Calculations on Ca3YCoHf5Ti6O28 (No. 1) with r2SCAN+rVV10 yield a rigidity modulus of 100 GPa and a Young's modulus E of 255 GPa.
With HSE06, we obtain for MgCdZn2Te4 (I-42m) (carriers: both) a min[E_VB1(k) − E_VB2(k)] for the top two valence bands near the VBM (HSE06) of 0.04 eV and a larger of the conduction- and valence-band DOS effective masses from HSE06 of 0.60 m_e.
When KO2 (I4/mmm) is measured, the density is 2.14 g/cm³ (calculated from lattice constants, X-ray). Calculations on KO2 (Cmce) with HSE06+D3 yield a calculated minimum direct band gap of 2.48 eV, a mass density of 2.20 g/cm^3 and a signed distance to the hull of all other phases (positive above) of -108 meV per atom.
With r²SCAN, we obtain for the ErScZr2Ru4 (3 1 2) surface (No. 123) a surface formation energy of 2.32 J/m^2.
With r2SCAN+rVV10, we obtain for NaScS2 (No. 166) a rigidity modulus of 41 GPa and a Young's modulus E of 99 GPa.
With derived from Berry phases for the Born charges (r2SCAN), we obtain for CuMoO4 (No. 8) a largest principal component of the Born dynamical charge on molybdenum of 7.60 e.
With anisotropic Eliashberg theory in r2SCAN, we obtain for Y3MgO (Pm-3m) an anisotropic Eliashberg Tc (r2SCAN, with any spin-orbit correction) of 0.0 K.
Calculations on BiPtSbO6 (P312) with r2SCAN+rVV10 yield a ΔEf of -1.26 eV atom⁻¹.
With r²SCAN, we obtain for the (001) surface of CoNi (I41/amd) a surface formation energy of 2.53 J/m^2.
With r2SCAN+DMFT at 600 K with a fixed double counting, we obtain for Mn4FeAl5Si5 (No. 107) (double counting: fixed, bands: r2scan, kelvin: 600) (remark: sensitive to the assumed scattering) a paramagnetic-state power factor at 600 K from dynamical mean-field theory of 10.2 μW/(cm K²).
With r²SCAN, we obtain for ScW2N4 (Pnnm) a ΔEf of -1.05 eV atom⁻¹.
With r²SCAN, we obtain for Ni2MnS3 (P63/mmc) a rigidity modulus of 49 GPa and a Young's modulus E of 126 GPa.
Calculations on WSe2 (P63/mmc) with r2SCAN+rVV10 yield a r2SCAN Boltzmann-transport lattice thermal conductivity κl along the best-conducting direction at 300 K of 57.58 W/mK.
Calculations on Co2Pd3 (No. 166) with r²SCAN yield a bulk elastic modulus of 176 GPa.
Calculations on Sn3S4 (No. 12) with r2SCAN+rVV10 yield a r2SCAN Boltzmann-transport lattice thermal conductivity κl along the best-conducting direction at 300 K of 2.20 W/mK.
Calculations on ordered Mg0.5Zn0.5Sb2 (No. 76) with r²SCAN yield an average volume per atom of 33.5 Å³ per atom.